Crystal  Space group  System  Functional  Result
Rb2AuCuSe2  No. 12  keeping the Rb2AuCuTe2 lattice  B1WC  calculated band gap 2.39 eV
CsNaLi2Se2  No. 99  -  PET-MAD-S 1.6 (machine-learned potential)  elastic constant C44 7.13 GPa; Poisson's ratio (Hill average) 0.275; longitudinal speed of sound in a polycrystal 3.214 km/s; transverse speed of sound in a polycrystal 1.791 km/s; elastic Debye temperature 199.0 K
AuAgIn2  No. 6  -  N12  formation energy -0.10 eV/atom
stannite Cu2CdSiTe4  I-42m  +2% biaxial strain in the (110) plane  PBEsol  lowest optical phonon at the zone centre (negative if imaginary) 43.85 cm⁻¹